Computed values

monoclinic Sn₅GeS₂Se₂Te₂ (space group #8) by optB88-vdW (remark: doubtful: the gap is so narrow that the bands may be inverted) -> hole effective mass (harmonic mean over directions) 0.118 m0
rhombohedral Mg₂TiGeO₆ (space group #146) by TASK -> hole effective mass (harmonic mean over directions) 1.621 m0
tetragonal BaAl₂S₄ (space group #97) by DFT (PBEsol) (remark: doubtful) -> hole effective mass (harmonic mean over directions) 1.755 m0
tetragonal SrZrO₂Se (space group #99) by hybrid DFT (HSE06) (remark: doubtful) -> hole effective mass (harmonic mean over directions) 0.958 m0
monoclinic K₃Y₂LuTe₆ (space group #12) by r²SCAN+rVV10 -> hole effective mass (harmonic mean over directions) 0.346 m0, formation energy referenced to the R3̄m phases of KLuTe₂ and KYTe₂ 0.743 meV/atom
monoclinic CsKAg₂ZrS₄ (space group #3) by DFT (PBEsol) (remark: doubtful) -> hole effective mass (harmonic mean over directions) 0.775 m0
monoclinic CsNa₂Sc₃Se₆ (space group #8) by DFT (PBEsol) (remark: doubtful) -> hole effective mass (harmonic mean over directions) 0.438 m0
triclinic Ga₂Si₄O₁₁ (space group #2) by TASK (remark: doubtful) -> hole effective mass (harmonic mean over directions) 6.865 m0
trigonal KNaTeCl₆ (space group #149) by DFT (r2SCAN) (remark: doubtful) -> hole effective mass (harmonic mean over directions) 3.406 m0
Cd3Sc3P3SeS2 (space group Cm) by DFT (r2SCAN) (remark: doubtful) -> hole effective mass (harmonic mean over directions) 1.854 m0
rhombohedral Rb₂CdSnCl₆ (space group #148) by HISS+SOC -> hole effective mass (harmonic mean over directions) 0.706 m0
tetragonal Pb₂F₂ClBr (space group #99) by HLE16 -> hole effective mass (harmonic mean over directions) 1.851 m0
trigonal Mg₂PbHgTe₄ (space group #156) by r²SCAN+rVV10 (remark: doubtful) -> hole effective mass (harmonic mean over directions) 0.796 m0
monoclinic As₄Se₃Te₃ (space group #8) by HLE17 (remark: doubtful) -> hole effective mass (harmonic mean over directions) 0.397 m0
hexagonal KLaO₂ (space group #194) by hybrid DFT (HSE06) (remark: doubtful) -> hole effective mass (harmonic mean over directions) 1.764 m0
trigonal PbAg₂Se₂ (space group #164) by revTPSS (remark: doubtful: the gap is so narrow that the bands may be inverted) -> hole effective mass (harmonic mean over directions) 0.346 m0